First-principles data

Tl2NiMnO6 (R3, no. 146); r²SCAN+U; calculated minimum direct band gap: 1.37 eV; calculated band gap in the presence of spin-orbit coupling: 1.05 eV